In2Ga3P5 (space group Imm2) by GGA-PBEsol (remark: doubtful) => mean electronic dielectric constant ε∞ 11.05, orientationally averaged refractive index in the long-wavelength limit 3.325
TlNbF8 (space group Amm2), on the lattice of ScNbF8 by N12 => mean electronic dielectric constant ε∞ 3.073, orientationally averaged refractive index in the long-wavelength limit 1.753
GaInO3 (space group R3m) by GGA-PBEsol (remark: doubtful) => mean electronic dielectric constant ε∞ 5.875, orientationally averaged refractive index in the long-wavelength limit 2.424
NaBrF6 (space group R-3m) by EV93 => mean electronic dielectric constant ε∞ 2.278, orientationally averaged refractive index in the long-wavelength limit 1.509, birefringence Δn (ne − no) -0.018
BiAsO4 (bismuth arsenate) (space group I41/amd) by EV93 => mean electronic dielectric constant ε∞ 4.452, orientationally averaged refractive index in the long-wavelength limit 2.110, birefringence Δn (ne − no) 0.129 [observed: BiAsO4 (β, I41/a): refractive index = 2.2 (at 589 nm, only one index listed)]
Y2O2Te (yttrium oxytelluride) (space group I4/mmm), -1% biaxial strain in the (110) plane by EV93 => mean electronic dielectric constant ε∞ 6.995, orientationally averaged refractive index in the long-wavelength limit 2.645
LiGeBiTe3 (space group P3m1) by GGA-PBEsol (remark: doubtful) => mean electronic dielectric constant ε∞ 25.35, orientationally averaged refractive index in the long-wavelength limit 5.035
Na2UO4 (sodium monouranate) (space group Pbam), +4.5% shear strain between [010] and [100] by r2SCAN+D4 => mean electronic dielectric constant ε∞ 3.581, orientationally averaged refractive index in the long-wavelength limit 1.892
alpha-lithium nitride by LDA => mean electronic dielectric constant ε∞ 5.763, orientationally averaged refractive index in the long-wavelength limit 2.401 [observed: refractive index = 2.12 (at 589 nm, only one index listed)]
CsGaBr6 (space group P1) by EV93 => mean electronic dielectric constant ε∞ 2.986, orientationally averaged refractive index in the long-wavelength limit 1.728
MgLi2PbS4 (space group I-42m) by GGA-PBEsol (remark: doubtful) => mean electronic dielectric constant ε∞ 5.649, orientationally averaged refractive index in the long-wavelength limit 2.377
LiNbPtZn (space group F-43m) by GGA-PBEsol (remark: doubtful) => mean electronic dielectric constant ε∞ 27.46, orientationally averaged refractive index in the long-wavelength limit 5.240
RbKPb2As2 (space group P3m1) by GGA-PBEsol (remark: doubtful) => mean electronic dielectric constant ε∞ 12.21, orientationally averaged refractive index in the long-wavelength limit 3.494
Mg2SnZnO4 (space group P2/m) by GGA-PBEsol (remark: doubtful) => mean electronic dielectric constant ε∞ 6.245, orientationally averaged refractive index in the long-wavelength limit 2.499
NaAg2VS3Se (space group Cm) by GGA-PBEsol (remark: doubtful) => mean electronic dielectric constant ε∞ 4.461, orientationally averaged refractive index in the long-wavelength limit 2.112
Rb2CdZnF6 (space group Fm-3m) by HLE16 => mean electronic dielectric constant ε∞ 1.978, orientationally averaged refractive index in the long-wavelength limit 1.406, birefringence Δn (ne − no) 0.000